With r²SCAN with semicore states, we obtain for an O atom (bonded to 2 In and 1 Ga at 1.82 to 2.08 Å) in amorphous multicomponent oxide with In, Ga and Zn cations in a mole ratio of 2:1:1 (pristine, quenched model 4) (remark: such values missed their lab check; a learned potential made the glass) a ¹⁷O QCC (C_Q) of 3.66 MHz.

With r2SCAN, we obtain for an O atom (bonded to 1 In, 1 Ga and 1 Zn; 3.03 Å from the defect) at an O vacancy holding one H (charge +1; as H on metal; the missing O was bonded to 3 In and 1 Zn; nearest metals In at 2.1 Å, In at 2.3 Å, In at 2.4 Å, Zn at 2.4 Å and Zn at 3.0 Å) in amorphous InGaZnO4 (remark: such values missed their lab check; a learned potential made the glass) a ¹⁷O QCC (C_Q) of -4.06 MHz and a ηQ of 0.61.

With HSE06 on r²SCAN geometries, we obtain for an O atom (bonded to 2 In and 1 Ga; 2.80 Å from the defect) at interstitial H (charge -1; as H on metal; nearest metals In at 1.9 Å, In at 2.3 Å, In at 2.9 Å, Ga at 3.1 Å and Ga at 3.4 Å) in amorphous multicomponent oxide with In, Ga and Zn cations in a mole ratio of 10:1:1 (remark: such values missed their lab check; a learned potential made the glass; usually not the lowest form at this charge) a ¹⁷O QCC (C_Q) of 4.37 MHz.

Calculations on an O atom (bonded to 1 Ga and 2 Zn at 1.82 to 1.95 Å) in amorphous multicomponent oxide with In, Ga and Zn cations in a mole ratio of 5:1:3 (pristine, quenched model 3) with LAK on r²SCAN geometries (remark: such values missed their lab check; a learned potential made the glass) yield a ¹⁷O QCC (C_Q) of -3.00 MHz.

With r2SCAN, we obtain for an O atom (bonded to 1 In and 3 Zn; 4.00 Å from the defect) at interstitial H (charge -1; as a hydroxyl; nearest metals Zn at 2.3 Å, Zn at 2.4 Å, In at 2.7 Å, Zn at 2.7 Å and Zn at 2.8 Å) in amorphous In-Zn oxide (In:Zn = 1:3) (remark: such values missed their lab check; a learned potential made the glass; it may ionize in a larger cell; metals trap two of the electrons, and in HSE06 such forms are almost never as stable as charge +1) a ¹⁷O QCC (C_Q) of 3.26 MHz and a ηQ of 0.18.

Calculations on an O atom (bonded to 1 In, 2 Ga and 1 Zn at 1.88 to 2.35 Å) in amorphous In-Ga-Zn oxide (In:Ga:Zn = 3:1:2) (defect-free, quenched sample 4) with r2SCAN (remark: such values missed their lab check; a learned potential made the glass) yield a ¹⁷O QCC (C_Q) of 2.47 MHz and a ηQ of 0.84.

Calculations on an O atom (bonded to 3 Ga; 3.59 Å from the defect) at interstitial H (charge -1; as a hydroxyl; nearest metals Zn at 2.5 Å, Ga at 2.5 Å, In at 2.7 Å, Ga at 2.8 Å and Ga at 2.8 Å) in amorphous multicomponent oxide with In, Ga and Zn cations in a mole ratio of 2:2:1 with LAK on r²SCAN geometries (remark: such values missed their lab check; a learned potential made the glass; metals trap two of the electrons, and in HSE06 such forms are almost never as stable as charge +1) yield a ¹⁷O QCC (C_Q) of 4.75 MHz.

Calculations on an O atom (bonded to 1 In, 1 Ga and 1 Zn; 2.51 Å from the defect) at an O vacancy holding two H (charge 0; as two H on metals; the missing O was bonded to 2 In and 1 Ga; nearest metals In at 1.8 Å, Ga at 1.8 Å, In at 2.3 Å, Ga at 3.1 Å and Ga at 3.2 Å) in amorphous multicomponent oxide with In, Ga and Zn cations in a mole ratio of 1:3:2 with r2SCAN (remark: such values missed their lab check; a learned potential made the glass) yield a ¹⁷O QCC (C_Q) of 4.67 MHz and a ηQ of 0.67.

Calculations on an O atom (neighbours Ga at 1.87 Å (which has 4 O), Ga at 1.90 Å (4 O), In at 2.23 Å (5 O), In at 2.62 Å (5 O); 2.4 Å from the defect) at an O vacancy holding one H (charge +1; as H on metal; the missing O was bonded to 3 In; nearest metals In at 2.0 Å, In at 2.2 Å, In at 2.2 Å, Ga at 3.0 Å and Zn at 3.1 Å) in amorphous In-Ga-Zn oxide (In:Ga:Zn = 4:2:3) with HSE06 on r²SCAN geometries (remark: such values missed their lab check; a learned potential made the glass) yield a ¹⁷O QCC (C_Q) of 3.30 MHz and a ηQ of 0.66.

Calculations on an O atom (bonded to 3 In and 1 Zn at 1.97 to 2.33 Å) in amorphous multicomponent oxide with In, Ga and Zn cations in a mole ratio of 4:1:1 (pristine, quenched model 1) with r²SCAN with semicore states (remark: such values missed their lab check; a learned potential made the glass) yield a ¹⁷O QCC (C_Q) of -3.41 MHz.

Calculations on an O atom (bonded to 1 Ga and 3 Zn; 2.86 Å from the defect) at interstitial H (charge +1; as a hydroxyl; nearest metals Zn at 2.4 Å, Zn at 2.6 Å, Zn at 2.6 Å, Zn at 3.0 Å and Ga at 3.0 Å) in amorphous gallium-zinc oxide (1:5 Ga:Zn) with LAK on r²SCAN geometries (remark: such values missed their lab check; a learned potential made the glass) yield a ¹⁷O QCC (C_Q) of -3.60 MHz.

Calculations on an O atom (bonded to 3 Ga; 2.55 Å from the defect) at interstitial H (charge -1; as a hydroxyl; nearest metals Ga at 2.3 Å, Ga at 2.4 Å, In at 2.6 Å, Ga at 2.8 Å and Ga at 3.0 Å) in amorphous In-Ga oxide (In:Ga = 1:5) with HSE06 on r²SCAN geometries (remark: such values missed their lab check; a learned potential made the glass; metals trap two of the electrons, and in HSE06 such forms are almost never as stable as charge +1) yield a ¹⁷O QCC (C_Q) of 5.17 MHz.

With LAK on r²SCAN geometries, we obtain for an O atom (of a hydroxyl; neighbours Ga at 1.93 Å (which has 4 O), In at 2.17 Å (6 O); H at 0.986 Å; 0.99 Å from the defect) at interstitial H (charge -1; as a hydroxyl; nearest metals Ga at 2.4 Å, In at 2.6 Å, Ga at 2.6 Å, In at 3.0 Å and Zn at 3.1 Å) in amorphous multicomponent oxide with In, Ga and Zn cations in a mole ratio of 2:3:1 (remark: such values missed their lab check; a learned potential made the glass; metals trap two of the electrons, and in HSE06 such forms are almost never as stable as charge +1) a ¹⁷O QCC (C_Q) of 6.69 MHz and a ηQ of 0.50.

Calculations on an O atom (bonded to 2 Ga and 2 Zn; 3.40 Å from the defect) at interstitial H (charge +1; as a hydroxyl; nearest metals Zn at 2.3 Å, Zn at 2.5 Å, Ga at 2.5 Å, In at 2.9 Å and Ga at 3.0 Å) in amorphous In-Ga-Zn oxide (In:Ga:Zn = 1:1:2) with r2SCAN (remark: such values missed their lab check; a learned potential made the glass; the sign means little, as η is near 1) yield a ¹⁷O QCC (C_Q) of -3.31 MHz and a ηQ of 0.94.

With r2SCAN, we obtain for an O atom (bonded to 2 In, 1 Ga and 1 Zn; 3.99 Å from the defect) at an O vacancy holding one H (charge +1; as H on metal; the missing O was bonded to 1 In and 3 Zn; nearest metals Zn at 2.0 Å, Zn at 2.1 Å, Zn at 2.4 Å, In at 2.5 Å and In at 3.0 Å) in amorphous multicomponent oxide with In, Ga and Zn cations in a mole ratio of 3:1:1 (remark: such values missed their lab check; a learned potential made the glass) a ¹⁷O QCC (C_Q) of 2.24 MHz and a ηQ of 0.29.

With r2SCAN, we obtain for an O atom (bonded to 1 Ga and 3 Zn; to 1 Ga and 2 Zn without the defect; 3.70 Å from the defect) at an O vacancy (charge +2; the missing O was bonded to 1 In and 3 Zn; nearest metals Zn at 1.8 Å, Zn at 2.4 Å, Zn at 2.5 Å, Zn at 2.9 Å and In at 3.2 Å) in amorphous In-Ga-Zn oxide (In:Ga:Zn = 5:1:6) (remark: such values missed their lab check; a learned potential made the glass) a ¹⁷O QCC (C_Q) of -3.70 MHz and a ηQ of 0.49.

With HSE06 on r²SCAN geometries, we obtain for an O atom (bonded to 2 In and 1 Ga; 3.25 Å from the defect) at an O vacancy (charge +2; the missing O was bonded to 4 In; nearest metals In at 2.0 Å, In at 2.2 Å, In at 2.5 Å, Ga at 3.2 Å and In at 3.5 Å) in amorphous indium-gallium oxide (1:2 In:Ga) (remark: such values missed their lab check; a learned potential made the glass; includes a lasting rearrangement of the glass) a ¹⁷O QCC (C_Q) of 5.58 MHz.

With r2SCAN, we obtain for an O atom (bonded to 3 Ga at 1.85 to 1.89 Å) (the higher in coupling of 2 such) in amorphous gallium-zinc oxide (1:1 Ga:Zn) (pristine, quenched model 1) (remark: such values missed their lab check; a learned potential made the glass) a ¹⁷O QCC (C_Q) of 5.90 MHz and a ηQ of 0.06.

With HSE06 on r²SCAN geometries, we obtain for an O atom (bonded to 3 Ga; 3.83 Å from the defect) at an O vacancy holding one H (charge +1; as H on metal; the missing O was bonded to 3 Ga; nearest metals Ga at 1.7 Å, Ga at 2.0 Å, Ga at 2.0 Å, Ga at 2.9 Å and Ga at 3.1 Å) in amorphous Ga2O3 (remark: such values missed their lab check; a learned potential made the glass) a ¹⁷O QCC (C_Q) of 4.85 MHz.

Calculations on an O atom (bonded to 1 In and 2 Ga; to 2 In and 1 Ga without the defect; 1.73 Å from the defect) at interstitial H (charge -1; as a hydroxyl; nearest metals Ga at 2.4 Å, Zn at 2.6 Å, In at 2.7 Å, Ga at 2.8 Å and In at 2.9 Å) in amorphous In-Ga-Zn oxide (In:Ga:Zn = 3:2:1) with r2SCAN (remark: such values missed their lab check; a learned potential made the glass; it may ionize in a larger cell; metals trap two of the electrons, and in HSE06 such forms are almost never as stable as charge +1) yield a ¹⁷O QCC (C_Q) of -2.87 MHz and a ηQ of 0.89.

With r²SCAN with semicore states, we obtain for an O atom (bonded to 2 In and 1 Zn at 1.87 to 2.17 Å) in amorphous indium-zinc oxide (2:1 In:Zn) (pristine, quenched model 1) (remark: such values missed their lab check; a learned potential made the glass) a ¹⁷O QCC (C_Q) of 5.19 MHz.

With HSE06 on r²SCAN geometries, we obtain for an O atom (bonded to 1 In and 3 Zn; 3.11 Å from the defect) at an O vacancy holding one H (charge +1; as H on metal; the missing O was bonded to 1 In and 3 Zn; nearest metals Zn at 1.9 Å, Zn at 2.0 Å, In at 2.4 Å, Zn at 2.8 Å and Zn at 3.1 Å) in amorphous indium-zinc oxide (1:5 In:Zn) (remark: such values missed their lab check; a learned potential made the glass; the sign means little, as η is near 1) a ¹⁷O QCC (C_Q) of -3.73 MHz.

Calculations on an O atom (bonded to 1 In, 1 Ga and 1 Zn; to 1 In, 1 Ga and 2 Zn without the defect; 3.90 Å from the defect) at interstitial H (charge +1; as a hydroxyl; nearest metals Ga at 2.5 Å, Zn at 2.5 Å, In at 3.0 Å, Ga at 3.4 Å and In at 3.4 Å) in amorphous In-Ga-Zn oxide (In:Ga:Zn = 1:4:1) with r2SCAN (remark: such values missed their lab check; a learned potential made the glass) yield a ¹⁷O QCC (C_Q) of 5.34 MHz and a ηQ of 0.51.

With HSE06 on r²SCAN geometries, we obtain for an O atom (bonded to 4 Zn; 2.60 Å from the defect) at interstitial H (charge -1; as a hydroxyl; nearest metals Ga at 2.3 Å, Zn at 2.4 Å, Ga at 2.7 Å, Ga at 2.8 Å and Zn at 2.9 Å) in amorphous gallium-zinc oxide (1:2 Ga:Zn) (remark: such values missed their lab check; a learned potential made the glass; metals trap two of the electrons, and in HSE06 such forms are almost never as stable as charge +1) a ¹⁷O QCC (C_Q) of 5.44 MHz.

With r2SCAN, we obtain for an O atom (bonded to 3 In and 1 Zn; to 2 In and 2 Zn without the defect; 2.75 Å from the defect) at an O vacancy holding two H (charge 0; as two H on metals; the missing O was bonded to 4 In and 1 Zn; nearest metals Zn at 1.7 Å, In at 2.4 Å, In at 2.6 Å, In at 2.7 Å and In at 2.7 Å) in amorphous In-Zn oxide (In:Zn = 5:1) (remark: such values missed their lab check; a learned potential made the glass) a ¹⁷O QCC (C_Q) of -2.22 MHz and a ηQ of 0.28.